Simulation summary

Hf2Zr2Se3S5, sheet, -1.5% biaxial strain in its plane; PET-OMAD-S (machine-learned potential); elastic strain energy 4.402 meV per atom; average in-plane stress (tensile positive) -1.253 N/m
Pt$_{10}$Zn$_{3}$Sn$_{3}$ in Amm2, (100)-plane biaxial strain: -2.4%; GGA-PBEsol; elastic strain energy 13.88 meV per atom; ⟨σ$_{∥}$⟩ (tension positive) -6.157 GPa
Fe$_{6}$Co$_{2}$PtNi$_{3}$ in Pm, (001)-plane biaxial strain: +1.2%; EAM (force field); elastic strain energy 0.077 meV per atom; ⟨σ$_{∥}$⟩ (tension positive) -0.344 GPa
InI, free-standing 2D crystal, uniaxially strained in-plane by -0.5%, normal to a shortest lattice vector; PET-OMAD-S (machine-learned potential); elastic strain energy 0.024 meV per atom; uniaxial stress (tension positive) -0.027 N/m
Li$_{2}$AgAuPd$_{2}$O$_{4}$ in Pmm2, (100)-plane biaxial strain: -1%; PET-OMat-S (machine-learned potential); elastic strain energy 1.163 meV per atom; ⟨σ$_{∥}$⟩ (tension positive) -1.432 GPa
ordered Ba$_{0.5}$Ca$_{0.5}$TiO$_{3}$ in Fm$\bar{3}$m, (110)-plane biaxial strain: +1%; rigid-ion Morse (force field); elastic strain energy 2.623 meV per atom; ⟨σ$_{∥}$⟩ (tension positive) 3.406 GPa
Cd2Hg2SeTe3 in Cm, +3.38% shear strain between [100] and [010]; Stillinger-Weber (force field); elastic strain energy 2.028 meV per atom; shearing stress (τ) 0.594 GPa
GeSi$_{2}$O$_{6}$ in C2, uniaxially strained by +1.6% along [001], zero transverse strain; GGA-PBEsol; elastic strain energy 0.855 meV per atom; uniaxial stress σ (positive in tension) 1.578 GPa
alpha-Si$_{3}$N$_{4}$ in P31c, (0001)-plane biaxial strain: -1%; GFN1-xTB (tight binding); elastic strain energy 2.527 meV per atom; ⟨σ$_{∥}$⟩ (tension positive) -3.523 GPa
K$_{2}$TiF$_{6}$ in P$\bar{3}$m1, +3% [11$\bar{2}$0]/[1$\bar{1}$00] shear strain; GGA-PBEsol; elastic strain energy 0.762 meV per atom; shearing stress (τ) 0.540 GPa
GeSiN$_{2}$O in Cm, ε_[010] = +1%, uniaxial; GGA-PBE; elastic strain energy 0.803 meV per atom; uniaxial stress σ (positive in tension) 2.133 GPa
LiScS$_{2}$ in P3m1, (0001)-plane biaxial strain: +1%; PBE+D3(BJ); elastic strain energy 0.884 meV per atom; ⟨σ$_{∥}$⟩ (tension positive) 0.773 GPa
double perovskite Ba$_{2}$YNbO$_{6}$, (111)-plane biaxial strain: +2%; LAK; elastic strain energy 9.614 meV per atom; ⟨σ$_{∥}$⟩ (tension positive) 4.952 GPa
ordered In$_{0.5}$Ga$_{0.5}$P in Cm, uniaxially strained by +1.5% along [100], zero transverse strain; GFN1-xTB (tight binding); elastic strain energy 2.020 meV per atom; uniaxial stress σ (positive in tension) 1.785 GPa
Sn$_{2}$PbSi in Pmm2, ε$_{biax}$ = +1.5% in the (001) plane, all other strains zero; LDA; elastic strain energy 4.715 meV per atom; ⟨σ$_{∥}$⟩ (tension positive) 1.586 GPa
CsBiO3 in Pm-3m, -1.6% uniaxial strain along [001]; GGA-PBEsol; elastic strain energy 2.609 meV per atom; uniaxial stress σ (positive in tension) -3.132 GPa
Fe6CoPd in Amm2, +2.25% shear strain between [100] and [010]; EAM (force field); elastic strain energy 2.198 meV per atom; shearing stress (τ) 2.625 GPa
SiO$_{2}$ in P6$_{2}$22, (0001)-plane biaxial strain: +1%; GGA-PBE; elastic strain energy 1.212 meV per atom; ⟨σ$_{∥}$⟩ (tension positive) 1.464 GPa
Al2AsSb in R3m, +3% uniaxial strain along [11-20]; SevenNet-0 (machine-learned potential); elastic strain energy 3.999 meV per atom; uniaxial stress σ (positive in tension) 1.592 GPa
Ge$_{2}$Al$_{2}$Te$_{5}$ in P$\bar{3}$m1, (0001)-plane biaxial strain: -2.4%; LDA; elastic strain energy 10.12 meV per atom; ⟨σ$_{∥}$⟩ (tension positive) -2.684 GPa
ordered InP$_{0.5}$As$_{0.5}$ in P3m1, (0001)-plane biaxial strain: +3%; LDA; elastic strain energy 17.86 meV per atom; ⟨σ$_{∥}$⟩ (tension positive) 3.566 GPa
Mg$_{2}$ZnO$_{3}$ in I4/mmm, ε_[100] = -0.8%, uniaxial; rigid-ion Morse (force field); elastic strain energy 0.497 meV per atom; uniaxial stress σ (positive in tension) -2.156 GPa
ordered Ge$_{0.25}$Si$_{0.75}$O$_{2}$ in C2/m, ε$_{biax}$ = -2.4% in the (001) plane, all other strains zero; GGA-PBEsol; elastic strain energy 21.98 meV per atom; ⟨σ$_{∥}$⟩ (tension positive) -18.37 GPa
cubic perovskite KMgF$_{3}$ in Pm$\bar{3}$m, (110)-plane biaxial strain: +1%; SevenNet-l3i5+D3(BJ) (machine-learned potential); elastic strain energy 1.163 meV per atom; ⟨σ$_{∥}$⟩ (tension positive) 1.415 GPa
Ba$_{2}$SrTi$_{3}$O$_{9}$ in P4mm, (001)-plane biaxial strain: -2.4%; PET-OMAD-S (machine-learned potential); elastic strain energy 12.77 meV per atom; ⟨σ$_{∥}$⟩ (tension positive) -6.598 GPa
SnSi$_{5}$C$_{6}$ in P3m1, (0001)-plane biaxial strain: -1.5%; PET-OMat-S (machine-learned potential); elastic strain energy 7.841 meV per atom; ⟨σ$_{∥}$⟩ (tension positive) -7.551 GPa
ordered ZrSe$_{1.5}$S$_{0.5}$, free-standing 2D crystal, isotropic in-plane strain of -3%; MACE-MPA-0 (machine-learned potential); elastic strain energy 18.57 meV per atom; average in-plane stress (tensile positive) -2.557 N/m
ordered Si$_{0.5}$Ge$_{0.5}$ in Pmma, +5.4% [010]/[100] shear strain; GGA-PBE; elastic strain energy 8.329 meV per atom; shearing stress (τ) 2.248 GPa
ordered Sn$_{0.25}$Si$_{0.25}$Ge$_{0.5}$ in Cm, (100)-plane biaxial strain: -3%; GFN1-xTB (tight binding); elastic strain energy 16.51 meV per atom; ⟨σ$_{∥}$⟩ (tension positive) -3.243 GPa
AlAs, (111)-plane biaxial strain: +1%; GFN1-xTB (tight binding); elastic strain energy 1.709 meV per atom; ⟨σ$_{∥}$⟩ (tension positive) 1.246 GPa
baddeleyite-type NbNO, (001)-plane biaxial strain: -1.5%; GGA-PBEsol; elastic strain energy 8.217 meV per atom; ⟨σ$_{∥}$⟩ (tension positive) -8.120 GPa
SnPtSe4, sheet, +2.4% biaxial strain in its plane; GGA-PBEsol; elastic strain energy 11.71 meV per atom; average in-plane stress (tensile positive) 1.913 N/m